Calculated properties

HSE12 run on lead telluride PbTe3 (P4/nmm), (100) surface plane, 6.7 Å film (remark: doubtful) finished: work function φ = 4.9 eV